Mg/N-terminated diamond(001) metal-semiconductor junction | r2SCAN with HSE06 band edges (remark: this method failed its lab check) | electron Schottky barrier: 3.31 eV | hole Schottky barrier: 1.98 eV
Mg2Cu/AlGaN2(0001) metal-semiconductor junction | r2SCAN with HSE06 band edges (remark: this method failed its lab check) | electron Schottky barrier: 1.40 eV | hole Schottky barrier: 2.78 eV
HfW2/GaN(000-1) metal-semiconductor junction | r2SCAN with HSE06 band edges (remark: this method failed its lab check) | electron Schottky barrier: 0.83 eV | hole Schottky barrier: 2.32 eV
CuPd(110)/GeO2(110) (rutile type) stack | r2SCAN+rVV10 with HSE06 band edges | electron Schottky barrier: 1.20 eV
Mo3Si/diamond(001) metal-semiconductor junction | r2SCAN with HSE06 band edges (remark: this method failed its lab check) | electron Schottky barrier: 4.42 eV | hole Schottky barrier: 0.88 eV
Sc3RuC4/InGaP2(001) metal-semiconductor junction | r2SCAN with HSE06 band edges (remark: this method failed its lab check) | electron Schottky barrier: 0.60 eV | hole Schottky barrier: 1.14 eV
cubic SrTl(111) deposited on hexagonal AgCoO2(0001) | r2SCAN+rVV10 with HSE06 band edges (remark: this method failed a lab check: a barrier's change between two metals on one substrate) | electron Schottky barrier: 1.14 eV | hole Schottky barrier: 1.66 eV
WNi4/Cd2SeTe(001) metal-semiconductor junction | r2SCAN with HSE06 band edges (remark: this method failed its lab check) | electron Schottky barrier: 0.31 eV | hole Schottky barrier: 0.78 eV